DFT results

compound  symmetry  case  functional  remark  result
hexagonal La2O3  P-3m1  Cu on La's site, net spin 0 μB at charge 0 and 1 μB at charge -1  r²SCAN  it has rearranged away from the named sites; such barriers missed their lab check, and real ones can be far lower  E_b,n (classical, CC diagram, q = 0 before capture) 0.88 eV; nonradiative electron capture barrier in the Marcus approximation, charge state 0 before capture 0.84 eV
OH-terminated α-cristobalite SiO2(101) with 4.9 OH nm⁻² as single silanols  -  reaction O-H* + SiHMe(OEt)2 → O-SiHMe(OEt)* + EtOH (first ligand exchange), 1.63 nm² surface cell  HSE06-D3(BJ)//r²SCAN+rVV10  r2SCAN+rVV10 missed its lab check on barriers  forward barrier from the adsorbed state 1.20 eV; ΔE_TS (vs. separated reactants) 0.10 eV; reverse activation barrier E_a,r with respect to the adsorbed products 1.22 eV; overall energy barrier including desorption (largest rise from any state to a subsequent one) 1.20 eV
amorphous indium gallium oxide with an atomic In:Ga ratio of 1:2  -  O atom (bonded to 1 In and 2 Ga; 2.44 Å from the defect) at interstitial H (charge -1; as a hydroxyl; nearest metals Ga at 2.3 Å, Ga at 2.5 Å, In at 2.5 Å, Ga at 2.9 Å and In at 3.0 Å)  HSE06 on r²SCAN geometries  such values missed their lab check; a learned potential made the glass; metals trap two of the electrons, and in HSE06 such forms are almost never as stable as charge +1; includes a lasting rearrangement of the glass; the sign means little, as η is near 1  ¹⁷O quadrupole coupling C_Q (eQV_zz/h) 3.16 MHz
reaction 1/2 Co2(CO)8(g) + 2 O2(g) → Co(s) + 4 CO2(g)  -  -  r²SCAN+rVV10//rev-vdW-DF2  this method missed its lab check, putting depositions too far uphill  reaction energy from total electronic energies -9.73 eV; reaction free energy at 200 °C with each gas at 1 bar -10.33 eV; reaction free energy at 300 °C with each gas at 1 bar -10.47 eV; reaction free energy at 400 °C with each gas at 1 bar -10.61 eV
polar orthorhombic (Pca21) HfO2 with Y on 12.5% of the cation sites, Ge on 6.25% of the cation sites and compensating vacancies on 3.12% of the O sites  -  stress-free, one quasi-random Hf26Y4Ge2O62 cell  r²SCAN+rVV10  not checked against measurements  mean high-frequency relative permittivity 4.54
β-Si3N4(0001) with 6.0 NH2 and 6.0 NH per nm²  -  band of the Si-N stretch of NH2 bonded to Si (mixed with the motion of the slab's own bonds; 5 modes per cell) at the reacting site before the step N-H* + Hf(NMe2)4 → N-Hf(NMe2)3* + HNMe2, 1.5 nm² cell  rev-vdW-DF2  -  ⟨d⟩ of the stretching bonds 1.741 angstrom
Al-N bond breaking by OH⁻(aq) in AlN modeled as an Al(OH)2(H2O)-NH2 cluster  -  reactants plus 3 explicit H2O, etchant conc. 1 M, hydrolysis route  ωB97M-V/SMD//B3LYP-D4  this method missed its lab check; the change with temperature is unreliable; the metal has fewer neighbors than in many solids, so may react far more easily than its film; the metal may hold too few waters; ωB97M-V's barriers on metals are below measured ones  ΔG‡(80 °C, largest rise from reactants or any earlier minimum) 2.8 kJ/mol; log₁₀(k_TST/s⁻¹) per bond (80 °C, [etchant] = 1 M) 12.4
reaction Ir(CH2CHCHCH2)(Cp)* → Ir(CH2CHCHCH2)* + (Cp)* on Ir(111) precovered with 5.6 NH per nm²  -  1.61 nm² surface supercell  harmonic transition-state theory on RPBE//rev-vdW-DF2  the layer rearranges into a lower form than its reference; the layer has a lower arrangement that the search missed; counts from the reactant's rearranged layer; the top may be too high, as its layer is in a higher form than the reactant's; the search may have missed a lower arrangement of the layer; DFT didn't follow the whole path; may be too fast, as any rise to the separated fragments isn't counted; the reactant is unbound in this method, so this means little  log₁₀ of the forward rate constant k_f (s⁻¹) at 200 °C -20.4; log₁₀ of the forward rate constant k_f (s⁻¹) at 300 °C -14.7; log₁₀ of the forward rate constant k_f (s⁻¹) at 400 °C -10.7
4H-SiC  No. 186  interstitial O atom adjacent to a Sc-for-Si substitution, 4H polytype, charge 0, spin 1/2, on the quasi-cubic site of Si, about Cs symmetry, nucleus: C with 3 Si at 1.82 to 1.84 Å and 1 Sc at 2.11 Å, 3.18 Å from the atom with the most spin  PBEsol on HSE06 geometries  -  isotropic HFCC for ¹³C 4.65 MHz; axial component b of the carbon-13 hyperfine tensor (A∥ = a + 2b) 5.04 MHz; site spin magnetisation (Voronoi-cell integration) 0.047 electrons
cubic Mg3CdTe4  No. 215  W-for-Cd substitution, chemically ordered alloy  r²SCAN+rVV10  -  Q_Bader(W), q = +2 0.99 e; Q_Bader(W), q = +1 0.88 e; Q_Bader(W), q = -1 0.42 e
gaseous Ga2(C7H10F6NO2)2(Me)4 in the saturated vapor over solid Ga2(C7H10F6NO2)2(Me)4 (C7H10F6NO2 has SMILES COCCNCC([O-])(C(F)(F)F)C(F)(F)F)  -  hypothetical molecular crystal, P21/c, primitive cell containing 2 f.u., structure prototype: the In analog  r²SCAN-D4//rev-vdW-DF2  the same calculation in rev-vdW-DF2 missed its lab check on differences between like compounds; melting and decomposition are ignored; this method overstates metal-organics' vapor pressures, on average over tenfold; the molecule's bonds changed as the crystal relaxed, so its structure may be wrong; the molecule's bonding changes as it leaves the crystal  molar fraction at a saturation vapour pressure of 1 Torr 1.7e-07
single Co adatom at a type-A step edge (square microfacet) of Mg(0001)  -  -  transition-state theory on PBEsol with r²SCAN+rVV10's prefactor  the same calculation in r2SCAN+rVV10 missed its lab check on barriers; the adatom is metastable, as it's lower once it enters or rearranges the surface  hop-over (roll-over) step-descent rate per path at 25 °C 170 s⁻¹; hop-over (roll-over) step-descent rate per path at 100 °C 19000 s⁻¹; hop-over (roll-over) step-descent rate per path at 250 °C 4.3e+06 s⁻¹; hop-over (roll-over) step-descent rate per path at 400 °C 8.8e+07 s⁻¹
aqueous cleavage of the Si-O bond of Si(OH)3-OAs(OH)2 (a cluster model of arsenic-doped oxide) by two HF  -  1 M pre-complexed etchant, +3 explicit H2O, associative route  LC-ωPBE-D3(BJ)/SMD//B3LYP-D4  this method missed its lab check; the change with temperature is unreliable  log10 of the reaction rate per bond in 1/s from the Eyring equation at 80 °C with the preassociated etchant complex at 1 M 2.7
Pr-doped tetragonal (P42/nmc) Hf0.5Zr0.5O2 with Pr on 18.8% of cation sites and compensating vacancies on 4.69% of O sites  -  stress-free, Hf13Zr13Pr6O61 SQS supercell, one configuration  r²SCAN+rVV10  this method missed its lab check; the tetragonal cell is distorted, and is tetragonal only on average; the cell is held, and may deform if free; nearer to cubic than to tetragonal  ⟨ε^S⟩, static relative permittivity 31.6; smallest eigenvalue of the static ε_r tensor at zero strain change 26.9; median principal value of the static relative permittivity tensor, constant strain 30.8; largest principal static dielectric constant at fixed strain 37.1
rutile SnO2  -  As-for-O substitution, net charge +3, off-centre As in the optimised geometry, akin to an interstitial with an adjacent vacancy  GGA-PBEsol  -  As–Sn distance for the 2nd to 3rd nearest Sn atoms among the neighbors of As and of its initial site 3.10 angstrom; spring constant for stretching between arsenic and each of the 2nd through 3rd closest tin atoms adjacent to it or to its initial position 1.7 eV/Å²; d(As–O) for the 4th closest O atom among the neighbours of As and of its initial site 3.66 angstrom; stretching constant k(As–O) for the 4th nearest O among atoms neighboring As or its starting site -0.2 eV/Å²
Ta(110) clean surface  -  reaction CCTBA → CO* + C11H10Co2O5* (dissociative adsorption), surface cell area 1.23 nm²  r²SCAN+rVV10  -  Bader charge of the reacting Ta atom at the transition state 0.75 e; Bader charge of the reacting Co atom at the transition state 0.39 e; Bader charge of the reacting C atom at the transition state -0.78 e